{"compound": "V4Al3", "space_group": "I4/mmm", "method": "rSCAN", "density of states within about 0.2 eV of the Fermi level [states/eV per atom]": 0.534}
{"compound": "VSn2S3Se3", "space_group": "P3m1, trigonal", "system": "under 1 GPa pressure", "method": "rVV10", "density of states within about 0.2 eV of the Fermi level [states/eV per atom]": 0.410, "spin polarisation near the Fermi level [%]": 76.53, "largest spin moment on one atom [μB]": 1.329}
{"compound": "ordered Zr2In0.5Al0.5", "space_group": "P-6m2, hexagonal", "method": "DFT (PBEsol)", "density of states within about 0.2 eV of the Fermi level [states/eV per atom]": 1.005, "shear modulus (Hill average) [GPa]": 52.80, "Young's modulus (Hill average) [GPa]": 136.4, "elastic constant C11 [GPa]": 183.6, "elastic constant C12 [GPa]": 97.85, "elastic constant C13 [GPa]": 53.86}
{"compound": "NiSi2", "space_group": "Fm-3m, cubic", "system": "(110) plane strained biaxially by +2.25%", "method": "DFT (PBEsol)", "density of states within about 0.2 eV of the Fermi level [states/eV per atom]": 0.312, "mean Fermi velocity [10⁵ m/s]": 6.486, "energy relative to the unstrained cell [meV/atom]": 9.511, "mean in-plane stress, positive in tension [GPa]": 5.233}
{"compound": "GaMnGe", "space_group": "P4/nmm, tetragonal", "system": "(100) plane strained biaxially by -3.6%, remaining dimensions unchanged", "method": "rVV10", "density of states within about 0.2 eV of the Fermi level [states/eV per atom]": 0.563, "spin polarisation near the Fermi level [%]": -50.83, "largest spin moment on one atom [μB]": 1.745, "experiment": "unstrained GaMnGe (Cu2Sb type, P4/nmm): ordered moment = 1.66 μB (for Mn, M(I) site)"}
{"compound": "CoZr3", "space_group": "Cmcm, orthorhombic", "system": "+2.25% [010]/[001] shear strain", "method": "HSE03", "density of states within about 0.2 eV of the Fermi level [states/eV per atom]": 1.037, "energy relative to the unstrained cell [meV/atom]": 1.529, "shear stress [GPa]": 1.121}
{"compound": "V2GeN", "space_group": "P6_3/mmc, hexagonal", "method": "hybrid DFT (HSE06)", "density of states within about 0.2 eV of the Fermi level [states/eV per atom]": 0.635, "shear modulus (Hill average) [GPa]": 81.59, "Young's modulus (Hill average) [GPa]": 215.0, "elastic constant C11 [GPa]": 268.1, "elastic constant C12 [GPa]": 157.4, "elastic constant C13 [GPa]": 153.3}
{"compound": "Nb2AlC", "space_group": "R3m", "method": "DFT (PBEsol)", "density of states within about 0.2 eV of the Fermi level [states/eV per atom]": 0.387, "mean Fermi velocity [10⁵ m/s]": 4.873}
{"compound": "RuRh2Ta", "space_group": "P4/mmm, tetragonal", "system": "constrained to the TaRh2Ni lattice", "method": "rSCAN", "density of states within about 0.2 eV of the Fermi level [states/eV per atom]": 0.720, "mean Fermi velocity [10⁵ m/s]": 5.075}
{"compound": "NbTiSi2", "space_group": "Immm, orthorhombic", "method": "HSE12+SOC", "density of states within about 0.2 eV of the Fermi level [states/eV per atom]": 0.297, "mean Fermi velocity [10⁵ m/s]": 7.444}
{"compound": "Ti2C", "space_group": "R-3m", "method": "hybrid DFT (HSE06)", "density of states within about 0.2 eV of the Fermi level [states/eV per atom]": 0.511, "mean Fermi velocity [10⁵ m/s]": 3.804}
{"compound": "cubic FeBaO3", "space_group": "Pm-3m, cubic", "system": "under 6 GPa pressure", "method": "rSCAN", "density of states within about 0.2 eV of the Fermi level [states/eV per atom]": 0.152, "spin polarisation near the Fermi level [%]": 37.41, "largest spin moment on one atom [μB]": 3.389}
{"compound": "IrNbP", "space_group": "P-62m, hexagonal", "method": "DFT (r2SCAN)", "density of states within about 0.2 eV of the Fermi level [states/eV per atom]": 0.595}
{"compound": "Hf3C2P", "space_group": "P-3m1, trigonal", "method": "hybrid DFT (HSE06)", "density of states within about 0.2 eV of the Fermi level [states/eV per atom]": 0.153}
{"compound": "YTi2N3", "space_group": "I4/mmm", "method": "r²SCAN+SOC", "density of states within about 0.2 eV of the Fermi level [states/eV per atom]": 0.403}
{"compound": "RhAg4", "space_group": "I4/m", "system": "+2.4% uniaxial strain along [001], other dimensions held", "method": "r²SCAN+rVV10", "density of states within about 0.2 eV of the Fermi level [states/eV per atom]": 0.438}